Computed values

1. Ga₅Mn₂Y (I4/mmm, #139): r2SCAN density of states at the Fermi level 0.27 per eV per atom
2. Ir₂OY₆ (P2₁/c, #14): r2SCAN density of states at the Fermi level 0.76 per eV per atom
3. HfNb₂Pd₅Pt₄ (I4/mmm, #139): r2SCAN density of states at the Fermi level 0.40 per eV per atom
4. AuIn₂Y₃ (P4/mmm, #123): r2SCAN density of states at the Fermi level 0.54 per eV per atom
5. Y2CoNiGa4 (Amm2): r2SCAN density of states at the Fermi level 0.53 per eV per atom
6. Au₆Ba₂GeIn (C2/m, #12): r2SCAN density of states at the Fermi level 0.35 per eV per atom
7. In₃Sn (C2/m, #12): r2SCAN density of states at the Fermi level 0.45 per eV per atom
8. Al₄GeLa₂Pd₃ (P4̄m2, #115): r2SCAN density of states at the Fermi level 0.59 per eV per atom
9. Ca₄Rh₇Sn₆ (Im3̄m, #229): r2SCAN density of states at the Fermi level 0.34 per eV per atom
10. DyFe2Ge2 (I4/mmm): r2SCAN density of states at the Fermi level 0.32 per eV per atom
11. OSc₄Sn (C2/c, #15): r2SCAN density of states at the Fermi level 0.38 per eV per atom
12. LaY2ScTe4 (P2/m): r2SCAN+rVV10 density of states at the Fermi level 0.66 per eV per atom
13. Ti5VGa3 (P63/mcm): r2SCAN density of states at the Fermi level 0.66 per eV per atom
14. GaMg₂Si (P2₁/m, #11): r2SCAN density of states at the Fermi level 0.19 per eV per atom
15. half-Heusler MgNiSb: r2SCAN density of states at the Fermi level 0.48 per eV per atom
16. Ir₂NiZn₃Zr₃ (P6̄2m, #189): r2SCAN density of states at the Fermi level 0.66 per eV per atom